Compound, System, Method, Remark, Pt–O nearest-neighbour bond length for charge -2 [Å]
cubic Sc₂O₃, Ptᵢ center, DD-RSH-CAM, the guest may have taken a host atom's site, 2.30